Simulation summary

compound; symmetry; case; functional; remark; result
CuPt-ordered In0.5Ga0.5Sb; R3m; (11-20) facet, 6.6 Å film; LDA; -; "average nearest-neighbor distance 2.663 Å; geometric slab thickness excluding atomic radii 5.105 Å; minimum atomic pair distance r_min 2.606 Å"
trigermanium tetranitride; -; slab cut parallel to the (0001) plane, about 8 Å thick, with As for the outermost N; PBE; -; "average nearest-neighbor distance 1.848 Å; thickness between the outermost atoms 8.998 Å; substituent–host NN distance in the slab 2.489 Å"
CoNiSi2; P21; (001) facet, 4.5 Å film; PBE; -; "average nearest-neighbor distance 2.290 Å; geometric slab thickness excluding atomic radii 2.825 Å; minimum atomic pair distance r_min 2.271 Å"
MoCr2Si6; C222; (001) facet, 12.9 Å film; PBE; doubtful; "average nearest-neighbor distance 2.448 Å; geometric slab thickness excluding atomic radii 10.93 Å; minimum atomic pair distance r_min 2.369 Å"
B11 TiAg; P4/nmm; (100) facet, 5.8 Å film; PBE; -; "average nearest-neighbor distance 2.772 Å; geometric slab thickness excluding atomic radii 4.366 Å; minimum atomic pair distance r_min 2.687 Å"
HfWVC3; P3m1; (11-20) facet, 4.7 Å film; PBE; -; "average nearest-neighbor distance 2.083 Å; geometric slab thickness excluding atomic radii 3.224 Å; minimum atomic pair distance r_min 1.986 Å"
HfZr2CN2; P-3m1; (10-10) facet, 8.4 Å film; PBEsol; -; "average nearest-neighbor distance 2.137 Å; geometric slab thickness excluding atomic radii 7.105 Å; minimum atomic pair distance r_min 2.018 Å"
ordered Ga0.4Al0.6As0.6Sb0.4; R3m; (11-20) facet, 6.2 Å film; PBEsol; -; "average nearest-neighbor distance 2.514 Å; geometric slab thickness excluding atomic radii 4.978 Å; minimum atomic pair distance r_min 2.430 Å"
Zr3SnS8; P-3m1; two-dimensional (2D) nanosheet, 1 layer; PBE+D3(BJ); -; "average nearest-neighbor distance 2.570 Å; thickness between the outermost atoms 2.953 Å; lattice parameter a 7.321 Å"
Rh; Fm-3m; (001) surface, 9.6 Å film; PBE; -; "average nearest-neighbor distance 2.659 Å; geometric slab thickness excluding atomic radii 7.514 Å; minimum atomic pair distance r_min 2.647 Å"
FeMoSi2; P21; (100) surface, 14.0 Å film; PBEsol; -; "average nearest-neighbor distance 2.340 Å; geometric slab thickness excluding atomic radii 12.81 Å; minimum atomic pair distance r_min 2.256 Å"
alpha-germanium(II) selenide; Pnma; two-dimensional (2D) nanosheet, 3 layers; rev-vdW-DF2; -; "average nearest-neighbor distance 2.564 Å; thickness between the outermost atoms 13.66 Å; mean layer spacing 5.540 Å"
chalcopyrite LiGaTe2; I-42d; (110) surface, 4.5 Å film; PBE; -; "average nearest-neighbor distance 2.578 Å; geometric slab thickness excluding atomic radii 3.252 Å; minimum atomic pair distance r_min 2.506 Å"
bcc Fe; Im-3m; (110) surface, 7.9 Å film; PBEsol; -; "average nearest-neighbor distance 2.397 Å; geometric slab thickness excluding atomic radii 5.882 Å; minimum atomic pair distance r_min 2.397 Å"
CoNi; R-3m; (11-20) facet, 4.9 Å film; PBEsol; -; "average nearest-neighbor distance 2.367 Å; geometric slab thickness excluding atomic radii 3.504 Å; minimum atomic pair distance r_min 2.362 Å"
antimony(III) bromide; C2/m; two-dimensional (2D) nanosheet, 2 layers; PBE+D3(BJ); -; "average nearest-neighbor distance 2.826 Å; thickness between the outermost atoms 9.762 Å; mean layer spacing 6.452 Å"
galena (lead monosulfide); Fm-3m; (001) facet, 17.7 Å film; PBEsol; -; "average nearest-neighbor distance 2.768 Å; geometric slab thickness excluding atomic radii 14.64 Å; minimum atomic pair distance r_min 2.736 Å"
HfZr2N3; I4/mmm; (110) facet, 9.1 Å film; PBEsol; -; "average nearest-neighbor distance 2.193 Å; geometric slab thickness excluding atomic radii 6.948 Å; minimum atomic pair distance r_min 2.102 Å"
LaNiZn; P-62m; (10-10) facet, 12.6 Å film; PBE; -; "average nearest-neighbor distance 2.709 Å; geometric slab thickness excluding atomic radii 11.20 Å; minimum atomic pair distance r_min 2.547 Å"
PbSnSe2; R-3m; (11-20) facet, 13.0 Å film; r2SCAN; -; "average nearest-neighbor distance 2.800 Å; geometric slab thickness excluding atomic radii 11.09 Å; minimum atomic pair distance r_min 2.756 Å"
1T-nickel ditelluride; -; (10-10) facet, 6.7 Å film; PBE; -; "average nearest-neighbor distance 2.525 Å; geometric slab thickness excluding atomic radii 5.247 Å; minimum atomic pair distance r_min 2.521 Å"
zinc-blende ZnS; F-43m; (110) facet, 9.5 Å film; r2SCAN; -; "average nearest-neighbor distance 2.287 Å; geometric slab thickness excluding atomic radii 7.882 Å; minimum atomic pair distance r_min 2.251 Å"
MnCo; P-6m2; (11-20) facet, 7.3 Å film; PBEsol; doubtful; "average nearest-neighbor distance 2.328 Å; geometric slab thickness excluding atomic radii 5.917 Å; minimum atomic pair distance r_min 2.314 Å"
PtSn4-type IrSn4; -; (110) facet, 8.4 Å film; PBE; -; "average nearest-neighbor distance 2.694 Å; geometric slab thickness excluding atomic radii 7.541 Å; minimum atomic pair distance r_min 2.666 Å"